{"compound": "Hf(CH3NCH2)(N(CH3)2)2Cp adsorbed on Hf/N-terminated HfN(100)", "method": "rev-vdW-DF2", "remark": "some starts fell apart, so it may be short-lived", "longest C-N bond length in the adsorbate [Å]": 1.47, "length of the longest C-C bond within the adsorbed species [Å]": 1.46}